Task: estimate the MACE-MPA-0 (machine-learned potential) result for monoclinic MgCd3Zn4O8 in Pm.
Answer: enthalpy of formation -1.53 eV atom⁻¹

Task: estimate the LAK result for Ga2AlSb3 in P3m1 (P3m1 order with 33% unlike pairs) (remark: doubtful: it includes the strain energy of another functional's geometry).
Answer: enthalpy of formation -0.26 eV atom⁻¹

Task: estimate the rVV10 result for orthorhombic Sn2SSe in Amm2.
Answer: enthalpy of formation -0.52 eV atom⁻¹

Task: estimate the r2SCAN meta-GGA result for orthorhombic Eu2CrMnSb4 in Imm2 (remark: doubtful).
Answer: enthalpy of formation -0.74 eV atom⁻¹

Task: estimate the RPBE result for trigonal Ga2AlP2Sb in P3m1.
Answer: enthalpy of formation -0.32 eV atom⁻¹

Task: estimate the DFT (PBEsol) result for trigonal Pb5C3Ge2 in P3m1.
Answer: enthalpy of formation 1.07 eV atom⁻¹

Task: estimate the WC result for trigonal NiCuIn in P3m1 (remark: doubtful: it includes the strain energy of another functional's geometry).
Answer: enthalpy of formation 0.17 eV atom⁻¹

Task: estimate the DFT (PBE) result for rhombohedral ScY2AlO6 in R3.
Answer: enthalpy of formation -3.34 eV atom⁻¹

Task: estimate the SCAN result for tetragonal GeBiSbSe4 in I-4m2 (remark: doubtful: it includes the strain energy of another functional's geometry).
Answer: enthalpy of formation -0.15 eV atom⁻¹

Task: estimate the rVV10 result for monoclinic HfPtTe4 in P2/m.
Answer: enthalpy of formation -0.45 eV atom⁻¹

Task: estimate the r2SCAN+rVV10 result for wurtzite HgTe in P63mc (started as wurtzite).
Answer: enthalpy of formation -0.15 eV atom⁻¹
Experimentally, HgTe (F-43m) has a formation enthalpy of -33.89 kJ/mol, or -0.1756 eV/atom.

Task: estimate the PET-OMat-S+D3(BJ) (machine-learned potential) result for monoclinic ScSb3SeTe5 in Pm.
Answer: enthalpy of formation -0.44 eV atom⁻¹